Calculated properties

[r2SCAN+rVV10] amorphous SiO2 with 4.1 OH per nm², reaction O-H* + MoCp2H2 → O-MoH(C5H5)2* + H2 (MoCp2H2 = bis(cyclopentadienyl)dihydridomolybdenum), 1.45 nm² cell (remark: this method missed its lab check on barriers; a higher saddle may lie on the way; one patch of a glass that a learned potential made; the adsorbed and transition states count from slightly different forms of the surface; the reference surface relaxed to a lower form; the slab has a lower form; the surface rearranged as it relaxed): barrier height measured from the adsorbed state = 1.46 eV
[rev-vdW-DF2//r2SCAN+rVV10] hydroxylated m-ZrO₂(1̄11), OH_br density = 4.5 nm⁻² (br = bridging), reaction O-H* + Zr(NMe2)4 → O-Zr(NMe2)3* + HNMe2 (first ligand exchange), A = 1.33 nm² per surface cell (remark: r2SCAN+rVV10 missed its lab check on barriers; a higher saddle may lie on the way; a lower path may exist): ΔE‡ (from the adsorbed state) = 0.39 eV, transition state energy with respect to the isolated reactants = -2.05 eV, reverse activation barrier measured from the adsorbed final state = 0.74 eV, overall reaction barrier, maximum energy rise from any state to a subsequent state, including product desorption = 0.59 eV
[ωB97M-V//r2SCAN+rVV10] β-Si3N4(0001) with 6.0 OH and 6.0 NH per nm², carrying the product of Mo(CO)6 → Mo(CO)5* + CO, reaction Mo(CO)5* + H2 → Mo(CO)5(H2) (which leaves the surface), 1.50 nm² cell (remark: not checked against measurements; the saddle may be that of another motion; the slab has a lower form): barrier height measured from the adsorbed state = 0.59 eV, TS energy relative to separated reactants = 0.49 eV
[ωB97M-V//r2SCAN+rVV10] adsorbate-free GaN(101̄0) with one Sc incorporated in the top layer at the closest like site not bonded to the reaction center, reaction NH3(g) → NH2* + H* (dissociative adsorption; NH2 goes to the Ga atom and H to the N atom) at two bonded surface atoms (bare Ga and bare N), A = 1.32 nm² per surface cell (remark: r2SCAN+rVV10 missed its lab check on barriers; the adsorbed state is at another site): ΔE‡ (from the adsorbed state) = 1.01 eV